AlGaO3 (R3), +3% biaxial strain in the (0001) plane
functional: PET-OMat-S (machine-learned potential)
E(ε) − E(0): 24.16 meV/atom
mean in-plane stress (negative in compression): 12.49 GPa

Bi3Li2NaS6 (C2/m), +1.5% biaxial strain in the (010) plane
functional: PBE
E(ε) − E(0): 2.481 meV/atom
mean in-plane stress (negative in compression): 1.140 GPa

B20 RuGe (P213), -1% biaxial strain in the (111) plane
functional: PBEsol
E(ε) − E(0): 3.666 meV/atom
mean in-plane stress (negative in compression): -4.135 GPa

rocksalt SnSe, +1.2% biaxial strain in the (110) plane
functional: LDA
E(ε) − E(0): 2.150 meV/atom
mean in-plane stress (negative in compression): 1.342 GPa

MoWS2Se2 (P3m1), -3% biaxial strain in the (0001) plane
functional: GFN1-xTB (tight binding)
remark: doubtful: it relaxed to a cell whose proportions differ from the given one's by over 8%
E(ε) − E(0): 20.77 meV/atom
mean in-plane stress (negative in compression): -6.475 GPa

MgCdZnO3 (Cm), +1.5% biaxial strain in the (001) plane
functional: PBEsol
E(ε) − E(0): 2.358 meV/atom
mean in-plane stress (negative in compression): 2.000 GPa

MoNbS4 (P-3m1), +1.6% biaxial strain in the (0001) plane
functional: PBE+D3(BJ)
E(ε) − E(0): 6.881 meV/atom
mean in-plane stress (negative in compression): 3.945 GPa

Ga2NiPt (P4/mmm), +2.4% biaxial strain in the (001) plane, other dimensions held
functional: MACE-MPA-0 (machine-learned potential)
remark: doubtful: it relaxed to a cell whose proportions differ from the given one's by over 8%
E(ε) − E(0): 14.18 meV/atom
mean in-plane stress (negative in compression): 6.406 GPa

33R-SiC (R3m), -3% uniaxial strain along [1-100]
functional: EDIP (force field)
E(ε) − E(0): 11.53 meV/atom
axial stress under uniaxial loading (tensile positive): -11.84 GPa

delafossite CuInO2 (R-3m), +1.6% biaxial strain in the (10-10) plane
functional: PBE
E(ε) − E(0): 5.204 meV/atom
mean in-plane stress (negative in compression): 3.745 GPa

Co6GeSi5 (Pmm2), -0.75% uniaxial strain along [001]
functional: CHGNet 0.3.0 (machine-learned potential)
remark: doubtful: it relaxed to a cell whose proportions differ from the given one's by over 8%
E(ε) − E(0): 0.098 meV/atom
axial stress under uniaxial loading (tensile positive): -0.317 GPa

NiPdPt2Si4 (Pm), -1.5% biaxial strain in the (010) plane
functional: PET-OMat-S (machine-learned potential)
E(ε) − E(0): 3.498 meV/atom
mean in-plane stress (negative in compression): -2.603 GPa

ordered AlSe0.5S0.5 (P3m1), +3% biaxial strain in the (0001) plane
functional: PET-OMAD-S+D3(BJ) (machine-learned potential)
E(ε) − E(0): 13.55 meV/atom
mean in-plane stress (negative in compression): 3.167 GPa

Hg2Cd2SeTe3 (R3m), -0.75% biaxial strain in the (0001) plane
functional: r2SCAN
E(ε) − E(0): 0.871 meV/atom
mean in-plane stress (negative in compression): -0.555 GPa

C, ultrathin sheet, +1.5% uniaxial strain in its plane, at right angles to a shortest lattice vector
functional: AIREBO (force field)
E(ε) − E(0): 5.466 meV/atom
uniaxial stress (tension positive): 4.753 N/m

ordered Ge1.5Si1.5N4 (Pm), +1% biaxial strain in the (010) plane
functional: PBEsol
remark: doubtful
E(ε) − E(0): 3.055 meV/atom

LuGe2 (Cmmm), -2% biaxial strain in the (100) plane
functional: SevenNet-l3i5 (machine-learned potential)
remark: doubtful: it relaxed to a cell whose proportions differ from the given one's by over 8%
E(ε) − E(0): 5.337 meV/atom
mean in-plane stress (negative in compression): -2.152 GPa

antifluorite K2Te, +5.4% shear strain between [001] and [110]
functional: SCAN
E(ε) − E(0): 2.917 meV/atom
shear stress τ: 0.389 GPa

CrV3O8 (C2/m), +3% biaxial strain in the (100) plane, other dimensions held
functional: PBE
remark: doubtful
E(ε) − E(0): 25.32 meV/atom

Ni2Ti2GeSi3 (Pm), +3% biaxial strain in the (001) plane, other dimensions held
functional: PET-OMat-S (machine-learned potential)
E(ε) − E(0): 20.90 meV/atom
mean in-plane stress (negative in compression): 7.358 GPa

Ag5As (R32), +1.6% biaxial strain in the (0001) plane
functional: AM05
remark: doubtful: it includes the strain energy of another functional's geometry
E(ε) − E(0): 3.544 meV/atom

AlFeLa2O6 (R-3), -1.2% uniaxial strain along [1-100]
functional: PET-OMat-S (machine-learned potential)
E(ε) − E(0): -0.491 meV/atom
axial stress under uniaxial loading (tensile positive): -2.598 GPa

ordered In0.75Ga0.25N (Pm), +0.75% biaxial strain in the (001) plane
functional: GFN1-xTB (tight binding)
E(ε) − E(0): 0.798 meV/atom
mean in-plane stress (negative in compression): 1.043 GPa

LiNbO3-type FeTiO3, +1.5% biaxial strain in the (0001) plane
functional: PET-OMat-S (machine-learned potential)
E(ε) − E(0): 4.362 meV/atom
mean in-plane stress (negative in compression): 4.360 GPa

C49 HfGe2, +3% shear strain between [010] and [001]
functional: SevenNet-0 (machine-learned potential)
E(ε) − E(0): 1.579 meV/atom
shear stress τ: 0.970 GPa

In2O3 (R-3), +5.4% shear strain between [0001] and [11-20]
functional: r2SCAN
E(ε) − E(0): 6.264 meV/atom
shear stress τ: 2.747 GPa

BiPb2Hf2Sr2 (Cc), +1.5% shear strain between [001] and [010]
functional: PET-OMAD-S (machine-learned potential)
E(ε) − E(0): 0.260 meV/atom
shear stress τ: 0.208 GPa

NaNb4O5F (P4/mmm), +2% biaxial strain in the (001) plane
functional: PET-OMAD-S (machine-learned potential)
E(ε) − E(0): 13.24 meV/atom
mean in-plane stress (negative in compression): 7.917 GPa

HfSTe, ultrathin sheet, +1% biaxial strain in its plane
functional: PET-MAD-S 1.6 (machine-learned potential)
E(ε) − E(0): 2.102 meV/atom
average in-plane stress σ2D (+ tensile, − compressive): 0.776 N/m

m-HfO2, -1% biaxial strain in the (010) plane
functional: PBEsol
E(ε) − E(0): 2.089 meV/atom
mean in-plane stress (negative in compression): -2.603 GPa

Ti3Se2O4 (C2), -3% biaxial strain in the (001) plane
functional: PET-OMat-S (machine-learned potential)
E(ε) − E(0): 5.558 meV/atom
mean in-plane stress (negative in compression): -1.165 GPa

SnInAgCu (P3m1), +2% biaxial strain in the (10-10) plane
functional: MACE-MPA-0 (machine-learned potential)
E(ε) − E(0): 3.577 meV/atom
mean in-plane stress (negative in compression): 1.252 GPa